Calculated properties

Compound, Case, Theory, Remark, Result
aqueous Si-N bond scission in Si(NH2)(OH)2-NHSiH3 (a cluster representing silicon nitride) by HF in the presence of H3O⁺, associative route in 1 M pre-associated etchant with 3 extra explicit solvent waters, ωB97M-V/SMD//B3LYP-D4, "this method missed its lab check; no saddle was found, so a constrained structure stands in for it", ΔE_el of the Si–N bond-breaking transition state TS3 vs. separated reactants -118.1 kJ/mol
aqueous-phase reaction of SiH3–OSiH3 (HSQ cluster model) with HF plus H3O⁺ that breaks the Si–O bond, associative route in 1 M pre-associated etchant with 3 extra explicit solvent waters, ωB97M-V/SMD//B3LYP-D4, "this method missed its lab check; no saddle was found, so a constrained structure stands in for it", ΔE_el of the Si–O bond-breaking transition state TS3 vs. separated reactants -23.3 kJ/mol
the aqueous oxidation of the Ga-P bond of Ga(OH)2(H2O)-PH2 (a cluster model of GaP) by Br2, "3 further explicit waters, etchant at 1 mol/L, multistep oxidation", ωB97M-V/SMD//B3LYP-D4, this method missed its lab check; the vibrations don't confirm a saddle; includes the metal's uptake of water; the metal may hold too few waters, electronic energy of the third transition state relative to the separated reactants (Ga-Br forms and P-Br breaks) -230.8 kJ/mol
aqueous Nb–N bond cleavage by H2O2 (O–O bond intact) in the NbO(OH)2-NHNbO(OH)2 cluster model of an oxidized niobium nitride surface, "3 additional explicit H₂O, etchant at 1 mol L⁻¹, path starting with binding of the new group at the metal center", ωB97M-V/SMD//B3LYP-D4, "this method missed its lab check; no saddle was found, so a constrained structure stands in for it; includes the metal's uptake of water; the metal may hold too few waters; forms with a further bridge, which can be much lower, were left out", ΔE_el of the Nb–N bond-breaking transition state TS3 vs. separated reactants -109.3 kJ/mol
the aqueous cleavage of the Si-O bond of Si(OH)F2-OH by HF, "3 further explicit waters, etchant at 1 mol/L, associative path", ωB97M-V/SMD//B3LYP-D4, this method missed its lab check; the vibrations don't confirm a saddle, ΔE_el of the Si–O bond-breaking transition state TS3 vs. separated reactants -37.9 kJ/mol
reaction of Si(OSiH3)2(OH)–OSiH3 (model compound for SiO2) with H3PO4 and the H3O⁺ ion that cleaves the Si–O linkage in water, associative route in 1 M pre-associated etchant with 3 extra explicit solvent waters, ωB97M-V/SMD//B3LYP-D4, this method missed its lab check, ΔE_el of the Si–O bond-breaking transition state TS3 vs. separated reactants -10.7 kJ/mol; electronic energy of the post-reaction complex with respect to the separated reactants -37.1 kJ/mol
Si-Si bond cleavage in SiH2(OH)-SiF3 (a cluster model of silicon) by F⁻ in aqueous solution, "1 M etchant, 3 more waters treated explicitly, associative channel", ωB97M-V/SMD//B3LYP-D4, "this method missed its lab check; no saddle was found, so a constrained structure stands in for it", "ΔE_el(TS3, Si–O formation) vs. separated reactants -80.8 kJ/mol"
the aqueous cleavage of the Si-N bond of Si(NHSiH3)(NH2)2-NHSiH3 (a cluster model of silicon nitride) by HF2⁻, "3 further explicit waters, etchant at 1 mol/L, associative path", ωB97M-V/SMD//B3LYP-D4, this method missed its lab check, "electronic energy of the third saddle point (H transfer) relative to the separated-reactant limit -29.5 kJ/mol; electronic energy of INT4 (adduct) relative to the separated reactants -70.8 kJ/mol; ΔE_el(INT5, adduct) vs. separated reactants -72.1 kJ/mol; E_el(TS4, Si–N cleavage) − E_el(separated reactants) -56.3 kJ/mol; electronic energy of the post-reaction complex with respect to the separated reactants -115.3 kJ/mol"
attack of F⁻(aq) that cleaves the Y–O linkage in Y(OH)2(H2O)–OSi(OH)3 (a molecular model of yttrium silicate), "3 additional explicit H₂O, etchant at 1 mol L⁻¹, path starting with binding of the new group at the metal center", ωB97M-V/SMD//B3LYP-D4, "this method missed its lab check; the vibrations don't confirm a saddle; includes the metal's uptake of water; the metal may hold too few waters; forms with a further bridge, which can be much lower, were left out", ΔE_el of the Y–O bond-breaking transition state TS3 vs. separated reactants -107.3 kJ/mol
H3O⁺-mediated Si–O bond hydrolysis in Si(OSiH3)F2–OSiH3 (SiO2 cluster model) in aqueous solution, "1 M etchant, 3 more waters treated explicitly, associative channel", ωB97M-V/SMD//B3LYP-D4, "this method missed its lab check; probably too high, as the hydronium must stay beside the bond", "electronic energy of the third saddle point (H transfer) relative to the separated-reactant limit 6.4 kJ/mol; electronic energy of INT4 (adduct) relative to the separated reactants -4.9 kJ/mol; ΔE_el(INT5, adduct) vs. separated reactants -7.1 kJ/mol; E_el(TS4, Si–O cleavage) − E_el(separated reactants) 1.2 kJ/mol; electronic energy of the post-reaction complex with respect to the separated reactants -16.1 kJ/mol"
attack of H3PO4(aq) that breaks the Si–N bond of Si(NH2)F2-NH2 (a cluster representing silicon nitride), "1 M etchant, 3 more waters treated explicitly, associative channel", ωB97M-V/SMD//B3LYP-D4, this method missed its lab check, "electronic energy of the third saddle point (H transfer) relative to the separated-reactant limit -89.5 kJ/mol; electronic energy of INT4 (adduct) relative to the separated reactants -138.9 kJ/mol; electronic energy of the fourth transition state relative to the separated reactants (Si-O forms) -122.7 kJ/mol; ΔE_el(INT5, adduct) vs. separated reactants -166.4 kJ/mol; electronic energy of the fifth transition state relative to the separated reactants (2 H transfers) -159.5 kJ/mol; electronic energy of the sixth intermediate relative to the separated reactants (adduct) -181.9 kJ/mol"
HF attack on cluster-modeled low-k organosilicate (Si(CH3)(OH)2-OH) in water with Si-O bond rupture, "1 M etchant, 3 more waters treated explicitly, associative channel", ωB97M-V/SMD//B3LYP-D4, this method missed its lab check, ΔE_el of the Si–O bond-breaking transition state TS3 vs. separated reactants -31.0 kJ/mol; electronic energy of the post-reaction complex with respect to the separated reactants -63.5 kJ/mol